Simulation summary

Compound  Case  Theory  Remark  Lowest segregation energy relative to the same kind of site in bulk NiSi (negative if bound) [eV]
substitutional Co (Si site) at the (110) twin boundary of NiSi in the MnP structure  boundary loaded with 1.47 solute atoms per nm²  r2SCAN meta-GGA  not checked against measurements  -0.83